[r2SCAN meta-GGA] ZnRh2O5 [#31]: volume = 10.7 Å³/atom
[r²SCAN+U] Cu2ThO4 [#88]: bulk modulus B0 = 179 GPa
[HSE06 hybrid DFT] La2CuTi4O12 [#65]: formation enthalpy = -3.00 eV/atom
[r²SCAN+U] NiCo3F12 [C2/c]: shear modulus = 39 GPa, E = 88 GPa